[r²SCAN] missing O atom with 2 F atoms added, near the boundary of monoclinic HfO₂(001) on amorphous SiO₂, m-HfO₂ side of interface 1, defect-interface separation 0.2 Å (remark: one site in one model; includes a wider rearrangement of the stack; the same calculation in HSE06 missed its lab check): trap energy above the monoclinic HfO₂ valence band, 0/-2 transition = 4.50 eV